First-principles data

We ran r2SCAN+rVV10 on a free-standing (100) film of 3 cation layers cut from brookite (Pbca) TiO2 (indexed on a 9.2 × 5.4 × 5.1 Å cell, bare) (remark: not checked against measurements) and found that its spacing between cation layers 1 and 2 (counted from the face with the higher vacuum level) is 2.202 Å and its spacing between cation layers 2 and 3 (counted from the face with the higher vacuum level) is 2.249 Å.

We ran PBEsol + non-self-consistent spin-orbit coupling on rescaled r2SCAN geometries on a suspended (0001)-oriented film, 0.43 nm in thickness, of WC (tungsten monocarbide) (space group P-6m2) (thickness 3 atomic layers, two W-terminated surfaces, T = 300 K, I ∥ [11-20]) (remark: not checked against measurements) and found that its ballistic conductance per width (Fermi level shifted by -0.2 eV) is 3.33 G₀/nm, its ballistic conductance per width (Fermi level shifted by -0.1 eV) is 3.18 G₀/nm, its ballistic conductance per width (Fermi level shifted by +0.1 eV) is 4.33 G₀/nm and its ballistic conductance per width (Fermi level shifted by +0.2 eV) is 5.55 G₀/nm.

We ran rev-vdW-DF2 on Br substituting for one Mo atom 4.0 Å beneath the stepped Mo(321) surface (remark: this method missed its lab check on pure metals) and found that its substitution energy (Br taken from gaseous HBr minus ½ H2, Mo returned to solid Mo) is 3.47 eV.

We ran rev-vdW-DF2 on r2SCAN+rVV10 geometries on one Re atom on a substrate-free 1H-WS2 single layer with an isolated S vacancy in the upper atomic plane of S (remark: the same calculation in r2SCAN+rVV10 missed its lab check; a second code binds it more weakly) and found that its binding energy (at its deepest site, against the free atom, positive if bound) is 4.53 eV and its energy relative to the free atom (at the transition state for passing through) is -0.30 eV.

We ran LAK + Boltzmann transport with a constant relaxation time on Sc3PbB (space group Pm-3m) (r2SCAN structure) (remark: the same calculation in r2SCAN missed its lab check on Hall coefficients for a constant mean free path; the mean Hall coefficient's sign depends on the scattering that is assumed) and found that its ordinary weak-field Hall coefficient at 295 K (negative if electron-like) is -33.3 ×10⁻¹⁰ m³/C.

When Ge migration by the vacancy mechanism in hcp Co (space group P63/mmc) (path: the lowest for long-range travel, on Co's site, paired with a vacancy of Co) is calculated with RPBE (remark: a rival form or path lies close; this method missed its lab check), the migration volume (positive if pressure raises the barrier) is 1.9 Å³, the slope of the migration barrier with tensile biaxial strain in the (001) plane is -33 meV/%, the slope of the migration barrier with tensile strain under uniaxial stress along [100] (minimum over orientations) is -38 meV/% and the slope of the migration barrier with tensile strain under uniaxial stress along [100] (maximum over orientations) is 49 meV/%.

We ran CCSD(T)//ωB97X-D3(BJ) on the dissociation of an isolated SnFBr3 molecule into SnFBr2 and Br⁻ upon capture of a free electron (remark: not checked against measurements) and found that its thermochemical threshold energy at 0 K is -0.24 eV.

We ran HSE06 ΔSCF on a Si atom (bonded to 3 O at 1.61 to 1.65 Å and 1 Si at 2.56 Å; 1.3 Å from the defect's centre; 1.5 Å into the amorphous SiO2 from the interface) at an O vacancy (charge 0; 0.2 Å into the amorphous SiO2 from the interface) in a stack of SiO2 on Si(001) (model 2) (remark: atoms' shifts narrowly missed their lab check; one small model of the interface; the frozen core made Si's shifts 12% too large in test molecules) and found that its core-level Si 2p binding-energy shift (relative to the same atom without the defect) is -0.85 eV.

We ran r2SCAN+rVV10 on atomic Cl adsorbed on fluorinated monoclinic HfO2(-111), with 18.3 F per nm² (surface concentration 0.76E14 cm-2) (remark: not checked against measurements; the surface is metastable, as it has a lower form; a bond of the surface opens) and found that its adsorption energy (negative if bound) is -0.45 eV and its adsorption energy (against half a free Cl2 molecule) is 0.86 eV.

We ran RPBE ΔSCF on r2SCAN+rVV10 geometries on a C atom (bonded to 3 H and Zn; one of 2 alike) of intact adsorbed ZnMe2 on bare NiAl (110) substrate (areal coverage of 1.08 per square nanometer) (remark: not checked against measurements; at best metastable, as a reacted form is lower) and found that its core-level C 1s binding-energy shift (relative to C bonded to 3 H and Zn in gaseous ZnMe2, after adding the adsorbate-free surface's work function) is -2.05 eV.

When RP-structured Sr4Ti3O10 ((001) film at +2% biaxial strain, space group Aea2) is calculated with PBEsol (remark: not checked against measurements), the strain energy relative to the stress-free cell is 120.2 meV per formula unit and the mean in-plane stress (positive if tensile) is 4.0 GPa.

We ran HSE06 on r2SCAN geometries on 4H-SiC (P63mc) doped with gallium to 1.0×10²¹ cm⁻³ (2.08% of the carbon sites) (periodic supercell, dopant charge state q = 0, h site next to 4 Si, undoped r2SCAN cell parameters, site point group 3m, SOC not included) (remark: not checked against measurements; another form is close in energy, and other methods may prefer it) and found that its shift on doping of the lowest level into which the conduction band edge splits (minority spin) is -0.106 eV, its spectral weight of the lowest level into which the conduction band edge splits (minority spin) is 29 %, its shift on doping of the second-lowest level into which the conduction band edge splits (minority spin) is 0.056 eV and its spectral weight of the second-lowest level into which the conduction band edge splits (minority spin) is 65 %.

When the reaction Ru(EtCp)2 → C14H17Ru* + H* (by C-H scission; Ru(EtCp)2 = bis(ethylcyclopentadienyl)ruthenium) at a full inhibitor layer of isopropanol (bound by iPrOH → C3H7O* + ½ H2; 3.8 per nm²), less one molecule per cell, on bare Ru(0001) slab (1.57 nm² supercell) is calculated with rev-vdW-DF2//r2SCAN+rVV10 (remark: not checked against measurements; the inhibitors move aside, over an unknown barrier), the reaction energy (from the separated reactants to the adsorbed products) is 0.29 eV.

We ran transition-state theory on rev-vdW-DF2//r2SCAN+rVV10 on the reaction O-[C3H9Si]* + Ru(acac)3 → O-Ru(acac)2* + [C3H9Si]acac (Ru(acac)3 = tris(acetylacetonato)ruthenium) at a full inhibitor layer of (dimethylamino)trimethylsilane (bound by SiMe3(NMe2) + H* → SiC3H9* + C2H7N; 0.7 per nm²) on methylated a-SiO2 (SiOCH model) with 2.8 Si-CH3 and 1.4 OH per nm² (1.45 nm² periodic slab, gas held at 10 Pa) (remark: not checked against measurements; a higher saddle may lie on the way; crowded by its periodic images; from a constrained structure, not a true saddle; one patch of a glass that a learned potential made; the slab may have a lower form; with estimated vibrations) and found that its log10 of the net rate per site in s⁻¹, ignoring competing reactions (150 °C) is -27.8, its log10 of the net rate per site in s⁻¹, ignoring competing reactions (250 °C) is -23.5 and its log10 of the net rate per site in s⁻¹, ignoring competing reactions (350 °C) is -20.5.

When a Cl atom (bonded to Si; Cl-Si 2.08 Å; one of 4 alike) of intact adsorbed Si2Cl6 on bare Si(100) in the p(2×2) buckled-dimer reconstruction (areal coverage of 0.85 per square nanometer) is calculated with HSE06 ΔSCF on r2SCAN+rVV10 geometries (remark: not checked against measurements; at best metastable, as a reacted form is lower), the core-level Cl 2p3/2 binding-energy shift (relative to Cl bonded to Si in gaseous Si2Cl6) is -2.20 eV.

When a C atom (bonded to 3 H and Al, and to Al of the surface; one of 2 alike) of intact adsorbed AlMe2Cl on pristine α-Al2O3(0001) (areal coverage of 0.73 per square nanometer) is calculated with r2SCAN ΔSCF on r2SCAN+rVV10 geometries (remark: not checked against measurements), the core-level C 1s binding-energy shift (relative to C bonded to 3 H and Al in gaseous AlMe2Cl) is -0.39 eV, the initial-state part of the C 1s shift (relative to C bonded to 3 H and Al in gaseous AlMe2Cl) is 0.63 eV and the final-state (screening) part of the C 1s shift (relative to C bonded to 3 H and Al in gaseous AlMe2Cl) is -1.02 eV.

We ran CCSD(T)//ωB97X-D3(BJ) on gaseous GaMeI (name: iodo(methyl)gallium) (remark: not checked against measurements; probably a little low, as the bonds to iodine come out too short) and found that its vertical electron affinity is 1.54 eV and its anion vertical detachment energy is 2.52 eV.

We ran transition-state theory on r2SCAN+rVV10 on H2 adsorbed on hydroxylated monoclinic ZrO2(-111), with 4.5 bridging OH per nm², carrying the product of MoCl5 → MoCl4* + Cl* (1.33 nm² cell) (remark: not checked against measurements; the precursor's own reaction is doubtful; the reference surface relaxed to a lower form) and found that its log10 of the rate constant of molecular desorption in s⁻¹ (450 °C) is 13.2.

We ran r2SCAN on wurtzite AlN with Mg on 8.33% of the cation sites and Si on 8.33% of the cation sites ((0001) film at 0% biaxial strain, one quasi-random Al40Mg4Si4N48 cell) (remark: not checked against measurements) and found that its static permittivity perpendicular to c (at fixed strain) is 7.96 and its static permittivity along c (at fixed strain) is 9.34.

We ran r2SCAN ΔSCF on the complex formed by an As substitutional on Si and a C vacancy in 4H-carborundum (space group P63mc) (4H polytype, charge -1, on the C site with 4 Si at 1.89 Å and the Si site with 4 C at 1.89 to 1.90 Å, atom: As with 3 C at 1.99 to 2.00 Å, part of the defect) (remark: such values missed their lab check) and found that its core-level As 3d binding-energy shift (relative to As on Si's site at charge +1) is -2.20 eV, its initial-state part of the As 3d shift (relative to As on Si's site at charge +1) is -2.11 eV and its final-state (screening) part of the As 3d shift (relative to As on Si's site at charge +1) is -0.09 eV.

When a rutile TiO2 supercell (8 formula units) with 1 La and 1 Sb substituting for Ti atoms (lowest-energy config. found, stress = 0, SG C2, ideal rutile axes, a ≤ b) is calculated with PBEsol on r2SCAN+rVV10 geometries (remark: not checked against measurements; the rutile cell is partly reconstructed; functionals give different forms of the rutile cell), the mean Born effective charge of La along a is 4.19 e, the mean Born effective charge of La along b is 4.19 e, the mean Born effective charge of La along c is 5.54 e, the mean Born effective charge of O along a is -2.60 e, the mean Born effective charge of O along b is -2.60 e and the mean Born effective charge of O along c is -2.89 e.

When the gas-phase ion-pair formation e⁻ + WOF → WO⁺ + F⁻ + e⁻ is calculated with ωB97M-V//ωB97X-D3(BJ) (remark: not checked against measurements), the thermochemical threshold energy at 0 K is 10.51 eV.

We ran ωB97M-V//ωB97X-D3(BJ) on the gas-phase dissociative ionization e⁻ + AlCl(SMe) → Al(SMe)⁺ + Cl + 2 e⁻ (remark: not checked against measurements) and found that its thermochemical threshold energy at 0 K is 11.45 eV.

We ran PBE0-D3(BJ) on the gas-phase reaction TeI2 + H2O → TeI(OH) + HI and found that its magnitude of the transition state's imaginary frequency is 142 cm-1, its O-H distance in the transition state (breaking bond) is 1.039 Å, its Te-I distance in the transition state (breaking bond) is 3.526 Å, its I-H distance in the transition state (forming bond) is 2.131 Å and its Te-O distance in the transition state (forming bond) is 2.184 Å.

We ran RPBE//r2SCAN+rVV10 on the etch step (*Ge)2(*GeH)Si(OH) + HF(g) → (*Ge)2(*GeH)SiF + H2O(g) (HF replacing OH) on Si0.5Ge0.5(100), with OH on each dimer's Si and H on its Ge, on alternate sides of the row (at the Si that starts bonded to O at 1.66, Ge at 2.39, Ge at 2.39 and Ge at 2.46 Å, whose 1.66 Å bond breaks, 1.22 nm² cell) (remark: r2SCAN+rVV10 missed its lab check on barriers; one random arrangement of the alloy) and found that its activation barrier (from the adsorbed state) is 1.11 eV, its transition-state energy (relative to the separated reactants) is 0.80 eV and its reverse barrier (from the adsorbed products) is 1.27 eV.

We ran HSE06 on r2SCAN+rVV10 geometries on ZrO2 (polar orthorhombic Pca2₁) doped with Mg on 3.12% of the cation sublattice and charge-balanced by vacancies on 1.56% of O sites (on a (111) polar-phase template at +3% epitaxial strain, in its own energetically favored orientation, one Zr31MgO63 quasirandom configuration) (remark: not checked against measurements; the best-oriented polar phase is strongly distorted) and found that its theoretical band gap (counting any defect levels) is 5.2 eV.

We ran LAK on r2SCAN geometries on a Zn atom (bonded to 5 O; 3.81 Å from the defect) at an O vacancy holding one H (charge +1; as H on metal; the missing O was bonded to 1 Ga and 2 Zn; nearest metals Ga at 1.9 Å, Zn at 2.0 Å, Zn at 2.6 Å, Zn at 2.8 Å and Zn at 2.9 Å) in amorphous Ga-Zn oxide (Ga:Zn = 1:5) (remark: such values missed their lab check; a learned potential made the glass; includes a lasting rearrangement of the glass) and found that its quadrupole coupling C_Q of ⁶⁷Zn is 17.7 MHz.

When monoclinic (P21/c) HfO2 with Sc on 6.25% of the cation sites and compensating vacancies on 1.56% of the O sites (clamped to the polar phase's (001) plane at 0% biaxial strain, in its own lowest orientation, one quasi-random Hf30Sc2O63 cell) is calculated with LDA (remark: not checked against measurements), the shortest edge of the pseudocubic cell is 4.977 Å, the middle edge of the pseudocubic cell is 5.174 Å and the longest edge of the pseudocubic cell is 5.214 Å.

When Mn on La's site in hexagonal La2O3 (space group P-3m1) (net spin 3 μB at charge +1 and 4 μB at charge 0, in a metastable form at charge +1) is calculated with r2SCAN (remark: one charge is never the lowest (negative U); may be a broken-symmetry spin state; such energies were too low in their lab check), the vertical emission energy if radiative (electron capture at charge +1) is 1.50 eV.

We ran CCSD(T)//PBE0-D3(BJ) on the gas-phase reaction IrCl3 + NH3 → IrCl2(NH2) + HCl (remark: not checked against measurements; the program warned about an electronic state; a large T1 diagnostic; the products need a change of spin; the barrier from the reactants' complex may be much higher) and found that its activation enthalpy at 298 K (one step, from separated reactants) is -9.8 kJ/mol.

We ran rev-vdW-DF2 on Pt_Mo–H_ad complex in free-standing monolayer 2H-MoS2 and found that its most stable charge with Fermi level in mid gap is 0.00 e.

We ran PBEsol at r2SCAN's lattice on Si on Ga's site next to a vacancy of Ga in InGaZnO4 (space group P2/m) (Ga and Zn ordered in rows, charge -2, C1 symmetry, local vibrational mode: the 2nd highest of 4) (remark: its lab check passed, but had no case like this) and found that its harmonic wavenumber is 823 cm-1.